Simulation summary

When Hg3Cd5S7Se (P3m1) is calculated with AM05, the electron band mass is 0.06 m_0.
When trigonal AlGa7Se8 (No. 156) is calculated with r2SCAN+D3(BJ), the electron band mass is 0.44 m_0.
When triclinic C8H6N2O2Se4 (No. 2) (using the C8H6N2O2S4 cell parameters) is calculated with EV93 (remark: doubtful), the electron band mass is 0.55 m_0.
When CaIrO3-type Al2O3 (No. 63) is calculated with PBEsol, the electron band mass is 0.35 m_0.